Calculated properties

Compound  Symmetry  Functional  Heat of formation [eV per atom]  expt.
TaCl3  C2/m  BEEF-vdW, with its ensemble's spread  -1.27  TaCl3 (phase not stated): formation enthalpy = -130.5 kcal/mol (298 K)